Computed values

DD-RSH-CAM run on InSbSe (space group Pm), Se vacancy, site 1b at 0.08 0.5 0.81 (remark: further charges may be stable) finished: transition level ε(0/+2) measured from the VBM = 0.00 eV, transition level ε(0/+2) measured down from the CBM = 1.60 eV, transition level ε(-1/0) measured from the VBM = 1.44 eV, transition level ε(-1/0) measured down from the CBM = 0.16 eV